ωB97M-V//ωB97X-D3(BJ) run on gaseous MoOCl2(thf), name: dichlorooxo(tetrahydrofuran)molybdenum (remark: not checked against measurements; a ground state's spin is unsure) finished: ionization energy (adiabatic) = 7.29 eV
ωB97M-V//ωB97X-D3(BJ) run on gaseous GeMe2(NiPr2), name: (diisopropylamido)dimethylgermanium (remark: not checked against measurements) finished: ionization energy (adiabatic) = 5.47 eV
PBE0-D3(BJ)//ωB97X-D3(BJ) run on gaseous SbMe2(NiPr2), name: (diisopropylamido)dimethylantimony (remark: not checked against measurements; the ion is at best metastable) finished: ionization energy (adiabatic) = 6.82 eV, electron affinity (adiabatic) = -0.56 eV, anion vertical detachment energy = 0.92 eV
ωB97M-V//ωB97X-D3(BJ) run on gaseous Fe(CO)2(py), name: dicarbonyl(pyridine)iron (remark: not checked against measurements; spin-contaminated) finished: ionization energy (adiabatic) = 5.42 eV
ωB97M-V//ωB97X-D3(BJ) run on gaseous TaO(OtBu)2, name: bis(tert-butoxo)oxotantalum (remark: not checked against measurements) finished: ionization energy (adiabatic) = 6.95 eV